DFT results

According to HSE06, Al on Zr's site next to Y on Zr's site in HfZrO4 [Pc] (polar orthorhombic phase, Hf and Zr in alternate (001) planes, charge -1, spin 1/2, about C1 symmetry, nucleus: O with 1 Al at 1.91 Å, 1 Hf at 2.30 Å and 1 Y at 2.58 Å, with the most spin) (remark: this charge is never the stable one) has a local p-channel spin population (PAW-sphere projection) of 0.606 electrons.
According to HSE06, a nearest-neighbor V_O–Si_Al pair in theta-aluminium oxide (charge 0, spin 1/2, on the Al site with 4 O at a mean 1.77 Å and the O site with 3 Al at a mean 1.79 Å, about C1 symmetry, nucleus: O with 1 Si at 1.75 Å and 3 Al at 1.94 to 2.10 Å, 4.46 Å from the atom with the most spin) has a local p-channel spin population (PAW-sphere projection) of 0.021 electrons.
According to HSE06, a nearest-neighbor N_O–Al_Hf pair in o-hafnium dioxide [Pca2₁, No. 29] (charge -1, spin 1/2, on the O site with 3 Hf at a mean 2.10 Å, about C1 symmetry, nucleus: O with 3 Hf at 2.02 to 2.16 Å, 2.69 Å from the atom with the most spin) (remark: the electron may be partly the host's own) has a local p-channel spin population (PAW-sphere projection) of 0.034 electrons.